Computed values

- tetragonal MgBeSi$_2$P$_4$ [I-4]: r²SCAN hole mass (harmonic mean over directions) 0.405 m_e, shear modulus (Hill average) 52.12 GPa, Young's modulus (Hill average) 130.8 GPa, elastic constant C11 138.1 GPa, elastic constant C12 59.93 GPa, elastic constant C13 66.57 GPa
- L12 Pd$_3$Sn, lithium-on-palladium substitution (LiPd), 1 in every 24 substituted: PBEsol calculated gap between filled and empty levels 0.000 eV